| compound | space group | system | method | remark | result |
|---|---|---|---|---|---|
| SiC | F-43m | Mg on Si's site at the Si core of the 90° Shockley partial, Burgers vector 1/6⟨112⟩, line along ⟨110⟩, glide plane (111), core structure: glide set, with the double-period reconstruction, one defect per 12.3 Å of line | DFT (r2SCAN) | this method missed its lab check in Si | defect–dislocation interaction energy, attraction counted as positive, Fermi energy 0.52 eV above the valence band edge 3.01 eV; defect–dislocation interaction energy, attraction counted as positive, Fermi energy 1.72 eV above the valence band edge 1.27 eV |
| Si | Fd-3m | Si-site O at a perfect (undissociated) screw dislocation, Burgers vector 1/2⟨110⟩, line along ⟨110⟩, core structure: glide set, reconstructed with a double period, one defect per 15.4 Å of line | DFT (r2SCAN) | this method missed its lab check | defect–dislocation interaction energy, attraction counted as positive, Fermi energy 0.21 eV above the valence band edge 2.38 eV; defect–dislocation interaction energy, attraction counted as positive, Fermi energy 0.57 eV above the valence band edge 2.36 eV |